Simulation summary

a-InGaZnO$_{4}$ obtained at a quenching rate of 270 K ps⁻¹, O atom (bonded to 3 In and 1 Zn; 3.25 Å from the defect) at an O vacancy (charge +2; the missing O was bonded to 1 In, 1 Ga and 1 Zn; nearest metals Ga at 1.7 Å, Zn at 2.4 Å, In at 2.9 Å, Zn at 3.1 Å and In at 3.6 Å); DFT (r2SCAN) (remark: not checked against measurements; a learned potential made the glass; the structure isn't a minimum in HSE06; without the cell's charged background, about 0.2 eV higher per unit of positive charge; with the core hole its sign may differ); initial-state contribution to the O 1s binding energy shift from the average over O atoms in the defect-free film 0.66 eV; initial-state contribution to the O 1s binding energy shift, referenced to the same atom with no defect present 0.01 eV